Simulation summary

When Al2As4Zn [P2_1] (temperature: 300, bands: hse06, carriers: holes, doping: 19) is calculated with strained cells' levels (r²SCAN, without spin-orbit coupling), the deformation potential E_def of the valence band is 1.4 eV.
When BiBr6Sc [R3] (temperature: 300, bands: hse06, carriers: holes, doping: 19) is calculated with strained cells' levels (r²SCAN, without spin-orbit coupling), the deformation potential E_def of the valence band is 1.2 eV.